Calculated properties

formula	system	theory	remark	result
a-HfO2-coated WSe2 monolayer	Hf atom (bonded to 7 O at 2.05 to 2.54 Å and 1 F at 2.08 Å; bonded to the added F; 3.0 Å into the amorphous HfO2 from the interface) at an O dangling bond (backed by two Hf) with F in place of the O (charge 0; 1.4 Å into the amorphous HfO2 from the interface) in a stack	PBEsol ΔSCF on HSE06+D3(BJ) geometries	atoms' shifts narrowly missed their lab check; one small model of the interface; the frozen core made Hf's shifts 21% too large in test molecules	core-level Hf 4f binding-energy shift (relative to the same atom without the defect) 0.22 eV; initial-state part of the Hf 4f shift (relative to the same atom without the defect) 0.23 eV; final-state (screening) part of the Hf 4f shift (relative to the same atom without the defect) -0.01 eV
gas-phase reaction Hf(CH3O)3Cp + SiH(OSiH3)3 → HfH(CH3O)2Cp + Si(OCH3)(OSiH3)3	second reactant: a molecular model of a hydride; surface modeled: silica	ωB97X-D3(BJ)	-	transition-state entropy at 298 K and 1 bar (relative to the separated reactants, singlet path, step 1 of 2) -198.6 J/(mol K); zero-point contribution to the transition-state enthalpy (relative to the separated reactants, singlet path, step 1 of 2) 3.6 kJ/mol
initially adsorbate-free p(2×2) asymmetric-dimer Si(100) slab with F added at an areal density of 13.5 nm⁻²	one impact of a neutral 25 eV Xe atom, incident along the normal, aimed at a point 0.1 Å from the highest Si atom, on a line that passes 1.30 Å from F 0.8 Å above the top and 1.50 Å from F 0.6 Å above the top, slab at 0 K	r²SCAN molecular dynamics	the slab is thin for this impact; one trajectory, not a mean	kinetic energy of the atoms that stay (at the run's end, after 623 fs) 3.32 eV; gain in potential energy (at the run's end, after 623 fs) 9.21 eV; energy carried off by the damping that stands for the surrounding solid (at the run's end, after 623 fs) 11.58 eV
CdTe (F-43m) with P on 1.56% of the Te sites (2.3×10²⁰ cm⁻³)	periodic array of neutral dopants, at the undoped r2SCAN+rVV10 lattice, no spin-orbit coupling	TASK on r²SCAN geometries	the same calculation in HSE06 missed its lab check	rise of the absorption edge (undoped host with as many holes in rigid bands) 0.161 eV; optical effective mass (undoped host with as many holes in rigid bands) 0.604 m_e; unscreened plasma energy (undoped host with as many holes in rigid bands) 0.718 eV